Computed values

HSE06 run on Hf3SiO8 in I-42m, tetragonal finished: calculated band gap = 6.30 eV
HSE06 run on V3InO9 in P2_1/m, monoclinic finished: calculated band gap = 2.02 eV
HSE06 run on La2PbSe4 in I-42d, tetragonal finished: calculated band gap = 2.40 eV; vs observed: La2PbSe4 (I-43d): band gap = 1.26 eV (p-type)
HSE06 run on Ba8Sr7MoO4(O2)14 in P1 finished: calculated band gap = 1.91 eV
r2SCAN run on La2PtO4 in I4/mmm, no spin finished: calculated band gap = 0.00 eV
PBEsol run on Hf2Ni21B6 in Fm-3m finished: calculated band gap = 0.00 eV
HSE06+D3 run on Ag2GeSe2S in Cmc2_1, orthorhombic finished: calculated band gap = 1.18 eV
DD-r²SCANH with spin-orbit coupling run on Y6TeO12 in R-3, rhombohedral finished: calculated band gap = 5.97 eV
DD-r²SCANH with spin-orbit coupling run on K2GeSe4 in P2_1/c, monoclinic finished: calculated band gap = 3.34 eV
HSE06 run on Rb12O5F2 in C2/m, monoclinic finished: calculated band gap = 2.04 eV
HSE06 run on La2Mg2GeO7 in P-421m finished: calculated band gap = 5.35 eV
an optimally tuned hybrid with spin-orbit coupling run on pyrite-type MgSe2 in Pa-3, cubic finished: calculated band gap = 3.14 eV